First-principles data

compound	symmetry	case	measured	functional	remark	result
Hg2AsBr	No. 156	-	-	PBE	-	energy of formation -0.19 eV per atom
MnFePd6	P4/mmm	-	-	PBEsol	-	density of states within about 0.2 eV of the Fermi level 0.734 states/eV per atom; spin polarisation near the Fermi level -13.93 %; largest spin moment on one atom 3.925 μB
ReSO6	I4/mmm	at 7.5 GPa	-	PET-OMAD-S (machine-learned potential)	-	volume 10.5 Å³ per atom
trigonal WTaS<sub>2</sub>Se<sub>2</sub>	P3m1	-	-	r2SCAN	-	density of states within about 0.2 eV of the Fermi level 0.408 states/eV per atom
IrCu3	Cmmm	at 4 GPa	-	PBEsol	-	volume 12.3 Å³ per atom
monoclinic MoW<sub>2</sub>Ge<sub>3</sub>Si<sub>3</sub>	Cm	-0.75% equibiaxial strain in (001)	-	PBE	-	density of states within about 0.2 eV of the Fermi level 0.152 states/eV per atom; energy relative to the unstrained cell 2.464 meV/atom; mean in-plane stress, positive in tension -3.510 GPa
tetragonal AlMn<sub>2</sub>ScAs	I4mm	NSP calculation	-	PBEsol	-	density of states within about 0.4 eV of the Fermi level 1.441 states/eV per atom; energy relative to the ferromagnetic start 309.9 meV per Mn atom
rhombohedral Mn<sub>4</sub>CdS<sub>5</sub>	R-3m	+1.5% equibiaxial strain in (0001)	-	PW91	-	net moment 1.79 μB per atom
rhombohedral W<sub>2</sub>Pb<sub>3</sub>O<sub>9</sub>	R-3c	-	-	LDA	-	hole mass (harmonic mean over directions) 0.813 m_e
CdSiP2	R3m	-	CdSiP2 (I-42d): formation enthalpy -108.8 kJ/mol, or -0.2819 eV/atom	PBEsol	-	energy of formation -0.01 eV per atom
cubic ordered BaZr<sub>0.5</sub>Ti<sub>0.5</sub>O<sub>3</sub>	Fm-3m	initial space group R3m	-	PBEsol	-	energy of formation -3.29 eV per atom
monoclinic NbTaCN	Cm	at 4.5 GPa	-	PBE	-	volume 11.1 Å³ per atom
orthorhombic Ti<sub>2</sub>PbBaO<sub>6</sub>	Pmm2	-	-	r2SCAN	doubtful	hole mass (harmonic mean over directions) 0.904 m_e
rhombohedral ordered K<sub>0.5</sub>Li<sub>0.5</sub>Ta<sub>0.5</sub>Nb<sub>0.5</sub>O<sub>3</sub>	R3	-	-	SCAN	-	mean electron mass 1.24 electron masses
cubic Ni<sub>7</sub>Hf<sub>4</sub>Ge<sub>6</sub>	Im-3m	uniaxial [001] strain of -0.8%	-	PBEsol	-	density of states within about 0.4 eV of the Fermi level 0.740 states/eV per atom; energy relative to the unstrained cell 0.487 meV/atom; uniaxial stress, positive in tension -1.346 GPa
VWS4	P-6m2	-	-	LDA	-	net moment 0.00 μB per atom